Calculated properties

an interstitial O2 molecule in amorphous In-Zn oxide (In:Zn = 5:1), charge 0, as a triplet O2 molecule, with O bonded to In at 2.37 Å, In at 2.44 Å, and O bonded to no metal / r2SCAN (remark: a learned potential made the glass) / O-O bond length 1.227 Å / highest harmonic wavenumber of the defect's atoms, with the host held 1403 cm-1 / mean Bader charge of that O -0.11 e
peroxo species hosting self-trapped holes (charge state +2) in amorphous In-Ga-Zn-O (cation composition 1:4:1), charge +2, as a peroxide ion, with O bonded to Zn at 2.00 Å, In at 2.17 Å, and O bonded to Ga at 1.90 Å, Ga at 1.94 Å / r2SCAN (remark: a learned potential made the glass) / O-O bond length 1.468 Å / highest harmonic wavenumber of the defect's atoms, with the host held 914 cm-1 / mean Bader charge of that O -0.71 e
interstitial O in amorphous In-Ga-Zn oxide (In:Ga:Zn = 2:1:2), charge 0, as a peroxide ion, with O bonded to Zn at 1.95 Å, In at 2.14 Å, and O bonded to In at 2.17 Å, In at 2.34 Å / r2SCAN (remark: a learned potential made the glass) / O-O bond length 1.524 Å / highest harmonic wavenumber of the defect's atoms, with the host held 833 cm-1 / mean Bader charge of that O -0.71 e
an interstitial O2 molecule in amorphous InGaZnO4 (cooled at 3 K/ps), charge 0, as a triplet O2 molecule, with O bonded to Zn at 2.25 Å, and O bonded to In at 2.52 Å / r2SCAN (remark: a learned potential made the glass) / O-O bond length 1.218 Å / highest harmonic wavenumber of the defect's atoms, with the host held 1451 cm-1 / mean Bader charge of that O -0.09 e